Simulation summary

formula	symmetry	system	theory	remark	result
monoclinic MnPdCo4	Cm	-	DFT-PBEsol	doubtful	mean density of states in a window of roughly ±0.2 eV centred on E_F 1.329 states/eV per atom; spin polarisation near the Fermi level -29.99 %; maximum site-projected spin moment 1.771 μ_B
Ti8Ir	I4/mmm	at 12 GPa	DFT-r2SCAN	-	atomic volume 15 Å³ per atom